Computed values

Task: estimate the CCSD(T) with measured sublimation enthalpies result for the reaction Mo(CH2CHCH2)Cp(CO)2(g) + 1/3 CH3OH(g) → Mo(s) + 8/3 CH2CCH2(g) + 1/3 HCHO(g) + 2 CO(g).
Answer: Δ_rH(298 K) 4.68 eV

Task: estimate the CCSD(T) with measured sublimation enthalpies result for the reaction Ru(C2H5)Cp(CO)2(g) + 16 N2O(g) → Ru(s) + 9 CO2(g) + 5 H2(g) + 16 N2(g).
Answer: Δ_rH(298 K) -48.49 eV

Q: What does ωB97M(2) with measured sublimation enthalpies give for the reaction RhCl(PF3)2(g) → Rh(s) + 2 PF3(g) + 1/2 Cl2(g) (remark: the same calculation in ωB97M-V missed its lab check)?
A: The Δ_rH(298 K) is 0.79 eV.